AM05 predicts that Sr2Ca2AsPBr2 [I4/mmm] (remark: doubtful: it includes the strain energy of another functional's geometry) has a ΔH_mix relative to SrCaAsBr (P4/mmm) and SrCaPBr (P4/mmm) of -0.200 meV/atom.